Q: What does GGA-PBE give for the (112̄0) hexagonal close-packed nickel surface (3.7 Å thin film)?
A: The mean distance to the nearest neighbour is 2.339 Å, the distance between the film's outermost nuclei is 2.296 Å and the shortest distance between two atoms is 2.295 Å.

Task: estimate the GGA-PBE result for the (010) surface of WMn2B4 [Immm] (4.6 Å film).
Answer: mean distance to the nearest neighbour 1.948 Å, distance between the film's outermost nuclei 3.206 Å and shortest distance between two atoms 1.755 Å

Q: What does GGA-PBE give for the (112̄0) SnGe₂SeTe₂ surface [P3m1] (4.2 Å thin film)?
A: The mean distance to the nearest neighbour is 2.729 Å, the distance between the film's outermost nuclei is 2.177 Å and the shortest distance between two atoms is 2.596 Å.

Task: estimate the GGA-PBE result for the (110) surface of ZrTiN2 [P4/mmm] (4.5 Å film).
Answer: mean distance to the nearest neighbour 2.131 Å, distance between the film's outermost nuclei 2.271 Å and shortest distance between two atoms 2.077 Å

Task: estimate the GGA-PBEsol result for the (111) face of potassium hexachloromolybdate(IV) [Fm3̄m] (22.5 Å thin film).
Answer: mean distance to the nearest neighbour 2.589 Å, distance between the film's outermost nuclei 19.61 Å and shortest distance between two atoms 2.357 Å

Q: What does GGA-PBE give for the (001) face of tantalum niobium carbide TaNb₂C₃ [I4/mmm] (20.2 Å thin film)?
A: The mean distance to the nearest neighbour is 2.197 Å, the distance between the film's outermost nuclei is 17.99 Å and the shortest distance between two atoms is 2.086 Å.

Task: estimate the GGA-PBEsol result for the (112̄0) face of magnesium cadmium telluride MgCdTe₂ [R3m] (6.9 Å thin film).
Answer: mean distance to the nearest neighbour 2.749 Å, distance between the film's outermost nuclei 4.967 Å and shortest distance between two atoms 2.731 Å

Q: What does GGA-PBE give for the (010) face of lutetium yttrium nitride Lu₂YN₃ [Immm] (7.2 Å thin film)?
A: The mean distance to the nearest neighbour is 2.334 Å, the distance between the film's outermost nuclei is 4.759 Å and the shortest distance between two atoms is 2.319 Å.